First-principles data

SiGe9 (I-4m2) was studied in DFT (LDA), where its lowest optical phonon at the zone centre (negative if imaginary) equals 65.05 cm⁻¹.